Sr2CrVO6 (space group Fm-3m) by r2SCAN+U → bulk over shear modulus 1.61, longitudinal sound speed 7.85 km/s, transverse sound speed 4.58 km/s, mean sound speed 5.08 km/s, Debye temperature 673 K, minimum lattice thermal conductivity 1.9 W/(m K)
GeI2 (space group R-3m) by r2SCAN+rVV10 → bulk over shear modulus 1.82, longitudinal sound speed 2.48 km/s, transverse sound speed 1.40 km/s, mean sound speed 1.55 km/s, Debye temperature 141 K, minimum lattice thermal conductivity 0.27 W/(m K)
Ba2ZnN2 (space group No. 139) by r2SCAN → bulk over shear modulus 2.35, longitudinal sound speed 4.10 km/s, transverse sound speed 2.14 km/s, mean sound speed 2.39 km/s, Debye temperature 252 K, minimum lattice thermal conductivity 0.58 W/(m K)
Ba2CaPd3O6 (space group No. 69) by r2SCAN → bulk over shear modulus 3.56, longitudinal sound speed 4.30 km/s, transverse sound speed 1.94 km/s, mean sound speed 2.19 km/s, Debye temperature 260 K, minimum lattice thermal conductivity 0.73 W/(m K)
Sr2Pd4InSi3 (space group No. 115) by r2SCAN (remark: metallic, and in good metals electrons carry most of the heat) → bulk over shear modulus 2.99, longitudinal sound speed 4.59 km/s, transverse sound speed 2.21 km/s, mean sound speed 2.48 km/s, Debye temperature 274 K, minimum lattice thermal conductivity 0.69 W/(m K)
Gd10Si8O3 (space group No. 191) by r2SCAN (remark: metallic, and in good metals electrons carry most of the heat) → bulk over shear modulus 1.53, longitudinal sound speed 5.04 km/s, transverse sound speed 2.98 km/s, mean sound speed 3.30 km/s, Debye temperature 361 K, minimum lattice thermal conductivity 0.82 W/(m K)
La4PdCu3 (space group No. 25) by r2SCAN (remark: metallic, and in good metals electrons carry most of the heat) → bulk over shear modulus 5.47, longitudinal sound speed 3.08 km/s, transverse sound speed 1.18 km/s, mean sound speed 1.34 km/s, Debye temperature 136 K, minimum lattice thermal conductivity 0.35 W/(m K)
AgV(SO4)2 (space group No. 148) by r2SCAN+U → bulk over shear modulus 1.56, longitudinal sound speed 4.46 km/s, transverse sound speed 2.62 km/s, mean sound speed 2.91 km/s, Debye temperature 380 K, minimum lattice thermal conductivity 1.0 W/(m K)